First-principles data

## Si-site P at the coincidence heterointerface of CoSi2(111) (Si termination) with TaN(0001) (WC prototype, Ta termination), interfacial solute density of one atom per 0.86 nm², 7:12 surface cells in coincidence at 10.9°, TaN side strained by -2.2% and -2.2%
r²SCAN results
remark: this method missed its lab check; an idealized interface, with no sites tried inside the TaN; the conductor would break within itself first
free-surface minus interface segregation energy per solute atom (Rice-Wang, negative = embrittling), with the solute on the TaN fracture surface: -0.41 eV
change in ideal work of separation per unit area on solute segregation, solute remaining on the TaN surface: -0.08 J/m²

## Mg at the coincidence interface of Cu(111) with Ta-terminated WC-type TaN(0001), one solute atom per 0.66 nm², matched at 4:3 surface cells, rotated by 30°, TaN strained by -0.6% and -0.6%
r²SCAN results
remark: this method missed its lab check; an idealized interface, with no sites tried inside the TaN; the host has moments that may be an artifact; the conductor would break within itself first
change in Griffith work of interfacial separation per solute atom (Rice-Wang, negative if embrittling), solute on the copper fracture surface: -0.56 eV
change in work of separation per unit area (solute on the Cu fracture surface): -0.14 J/m²

## bcc Mo Σ5 (210)[001] symmetrical tilt grain boundary with Al impurity, solute coverage of one atom per 0.89 nm²
RPBE results
remark: only its sign in r2SCAN was checked against measurements
free-surface minus interface segregation energy per solute atom (Rice-Wang, negative = embrittling), with the most stable site on either fracture surface: -0.90 eV

## Ni substituting for Sc at the Σ5 (210)[001] symmetric tilt grain boundary in L12 Al3Sc, one solute atom per 1.12 nm²
RPBE results
remark: not checked against measurements
free-surface minus interface segregation energy per solute atom (Rice-Wang, negative = embrittling), with the most stable site on either fracture surface: 0.08 eV

## hydrogen at the coincidence-lattice interface between the (0001) face of Ru and the (001) face of TiN, interfacial solute density of one atom per 1.01 nm², 16:11 surface cells in coincidence at 4.3°, TiN side strained by 3.1% and -0.2%
GGA-PBEsol results
remark: the same calculation in r2SCAN missed its lab check; an idealized interface, with no sites tried inside the TiN
change in Griffith work of interfacial separation per solute atom (Rice-Wang, negative if embrittling), solute on the ruthenium fracture surface: -0.77 eV

## Σ3 (112)[1-10] symmetric tilt CSL boundary in CsCl-type RhAl with Al substituted by Mo, solute coverage of one atom per 0.87 nm²
RPBE results
remark: not checked against measurements
free-surface minus interface segregation energy per solute atom (Rice-Wang, negative = embrittling), with the most stable site on either fracture surface: -0.49 eV

## S substituting for Mo at the coincidence interface of tetragonal MoSi2(110) with Si-terminated 3C-SiC(111), interfacial solute density of one atom per 0.71 nm², 4:9 surface cells in coincidence at 0.1°, SiC side strained by -2% and -2.3%
r²SCAN results
remark: this method missed its lab check; an idealized interface, with no sites tried inside the SiC; includes a transfer of charge that parted faces wouldn't have
free-surface minus interface segregation energy per solute atom (Rice-Wang, negative = embrittling), with the solute on the SiC fracture surface: -2.70 eV
change in ideal work of separation per unit area on solute segregation, solute remaining on the SiC surface: -0.61 J/m²

## phosphorus solute at the Σ7 CSL symmetric tilt boundary (321)[-111] in fcc iridium, solute coverage of one atom per 0.83 nm²
r²SCAN results
remark: only its sign was checked against measurements
Rice-Wang strengthening energy per solute atom (positive = strengthening, negative = embrittling), solute left at its as-cleaved site: -0.82 eV
change in work of separation per unit area (solute left in its as-cleaved position): -0.16 J/m²